First-principles data

single Cu adatom at an A-type step on Cu(111) with Zn in every other edge site
functional: transition-state theory on RPBE with r2SCAN+rVV10's prefactor
remark: the same calculation in r2SCAN+rVV10 missed its lab check on barriers; the added element's arrangement is assumed; the prefactor is assumed, and may be tenfold off
rate per path of descending the step by exchange (25 °C): 1e+08 s⁻¹
rate per path of descending the step by exchange (100 °C): 7.6e+08 s⁻¹
rate per path of descending the step by exchange (250 °C): 7.2e+09 s⁻¹
rate per path of descending the step by exchange (400 °C): 2.5e+10 s⁻¹

single Ir adatom at a B-type step on Ir(111) with Ru in every other edge site
functional: transition-state theory on PBEsol
remark: the same calculation in r2SCAN+rVV10 missed its lab check on barriers; the added element's arrangement is assumed; the prefactor is assumed, and may be tenfold off
rate per path of descending the step by exchange (25 °C): 1600 s⁻¹
rate per path of descending the step by exchange (100 °C): 110000 s⁻¹
rate per path of descending the step by exchange (250 °C): 1.4e+07 s⁻¹
rate per path of descending the step by exchange (400 °C): 2.1e+08 s⁻¹